Simulation summary

Th3PuN6 (P-1, triclinic) by r²SCAN => average Bader volume per Th atom 19.9 Å^3, average Bader volume per Pu atom 15.1 Å^3, average Bader volume per N atom 16.0 Å^3